First-principles data

With r2SCAN+rVV10, we obtain for monoclinic C₆H₄CuN₆O₂ (space group P2₁/m) a vibrational free energy at 50 K of 172 meV/atom, a vibrational free energy at 100 K of 170 meV/atom, a vibrational free energy at 200 K of 164 meV/atom, a vibrational free energy at 298 K of 153 meV/atom, a vibrational free energy at 600 K of 99 meV/atom and a vibrational free energy at 1000 K of -14 meV/atom. Calculations on holes in pyrite-type SiAs2 (space group Pa-3) with r2SCAN + spin-orbit coupling (remark: The undoped crystal's own electrons and holes change the coefficient by 10 μV/K or more up to 10²¹ per cm³ at 300 K, up to 10²¹ at 600 K and up to 10²¹ at 900 K, and the second set's often at heavier doping and lower temperature too. Those values hang on the overlap, and on giving electrons and holes the same relaxation time. r2SCAN can close a real gap. HSE06 gives these bands no gap) yield a peak relaxation-time-normalized power factor at 300 K of 0.59 ×10¹⁰ W/(m K² s), a peak relaxation-time-normalized power factor at 600 K of 1.8 ×10¹⁰ W/(m K² s) and a peak relaxation-time-normalized power factor at 900 K of 2.8 ×10¹⁰ W/(m K² s). Calculations on the O 1s core level of orthorhombic calcium metatantalate with HSE yield a VBM-referenced binding energy (BE) of 526.28 eV. Calculations on triclinic Ba₂Cu₂VF₁₂ (space group P1̄) with HSE yield an ε∞ of 2.52, a n of 1.59, a double refraction of 0.029, a sub-bandgap reflectance of 0.051 and an electronic polarizability of 18.4 Å³ per formula unit. With r²SCAN, we obtain for KSmPdO3 (space group C2/m) a static dielectric constant ε0 of 13.1. With r²SCAN, we obtain for trigonal sodium hexafluorotitanate (space group P321) a max. EO coefficient rij of 0.27 pm/V, a largest EO figure of merit n³r of 0.80 pm/V and a maximum n³r/ε with ε along the applied field of 0.14 pm/V. With r²SCAN, we obtain for hexagonal Rh₂(SeO₃)₃ (space group P6₃/m) a frequency ω of the strongest infrared-active mode of 547 1/cm, an integrated IR intensity (strongest peak) of 3349 km/mol, a total IR intensity of 9416 km/mol and a maximum polar-mode LO frequency ωLO of 879 1/cm. Calculations on hole transport in orthorhombic Ge₂S₃ (space group Pnma) with HSE06 + spin-orbit coupling yield a S (300 K, doping 1e+18 cm⁻³) of 507 μV K⁻¹, a S (300 K, doping 1e+19 cm⁻³) of 312 μV K⁻¹, a S (300 K, doping 1e+20 cm⁻³) of 136 μV K⁻¹ and a S (300 K, doping 1e+21 cm⁻³) of 33 μV K⁻¹.